{"compound": "one adsorbed Mo atom at a step along the close-packed direction of Mo(110) with an alternating Mo–Al edge", "method": "transition-state theory on PBEsol with r2SCAN+rVV10's prefactor", "remark": "the same calculation in r2SCAN+rVV10 missed its lab check on barriers; the adatom is metastable, as it's lower once it enters or rearranges the surface; the added element's arrangement is assumed", "hopping rate per path along the step edge, at its foot, at 25 °C [s⁻¹]": 0.42, "hopping rate per path along the step edge, at its foot, at 100 °C [s⁻¹]": 150, "hopping rate per path along the step edge, at its foot, at 250 °C [s⁻¹]": 120000, "hopping rate per path along the step edge, at its foot, at 400 °C [s⁻¹]": 4.8e+06}
{"compound": "a single Ir adatom at a B step (with a triangular microfacet), with Mn in every second site of its edge, of Ir(111)", "method": "transition-state theory on RPBE with PBEsol's prefactor", "remark": "the same calculation in r2SCAN+rVV10 missed its lab check on barriers; the adatom is metastable, as it's lower once it enters or rearranges the surface; the added element's arrangement is assumed; the prefactor is assumed, and may be tenfold off", "hopping rate per path along the step edge, at its foot, at 25 °C [s⁻¹]": 2.1, "hopping rate per path along the step edge, at its foot, at 100 °C [s⁻¹]": 570, "hopping rate per path along the step edge, at its foot, at 250 °C [s⁻¹]": 330000, "hopping rate per path along the step edge, at its foot, at 400 °C [s⁻¹]": 1.1e+07}
{"compound": "a single Cu adatom at an A step (with a square microfacet), with Co in every second site of its edge, of Cu(111)", "method": "transition-state theory on RPBE with PBEsol's prefactor", "remark": "the same calculation in r2SCAN+rVV10 missed its lab check on barriers; the added element's arrangement is assumed", "hopping rate per path along the step edge, at its foot, at 25 °C [s⁻¹]": 6.6e+06, "hopping rate per path along the step edge, at its foot, at 100 °C [s⁻¹]": 9.5e+07, "hopping rate per path along the step edge, at its foot, at 250 °C [s⁻¹]": 2e+09, "hopping rate per path along the step edge, at its foot, at 400 °C [s⁻¹]": 1.1e+10}
{"compound": "lone rhodium adatom at an A step on Rh(111) whose edge has germanium in every second site", "method": "transition-state theory on RPBE with PBEsol's prefactor", "remark": "the same calculation in r2SCAN+rVV10 missed its lab check on barriers; the adatom is metastable, as it's lower once it enters or rearranges the surface; the added element's arrangement is assumed", "hopping rate per path along the step edge, at its foot, at 25 °C [s⁻¹]": 18, "hopping rate per path along the step edge, at its foot, at 100 °C [s⁻¹]": 3500, "hopping rate per path along the step edge, at its foot, at 250 °C [s⁻¹]": 1.4e+06, "hopping rate per path along the step edge, at its foot, at 400 °C [s⁻¹]": 3.8e+07}